DFT results

Ti₂Pt₃ (space group #63)
functional: r2SCAN-L
density of states within about 0.4 eV of the Fermi level: 0.670 states/eV per atom

cadmium silicon phosphide chalcopyrite
functional: DFT (PBEsol)
formation energy: -0.20 eV per atom
experimental value: formation enthalpy = -108.8 kJ/mol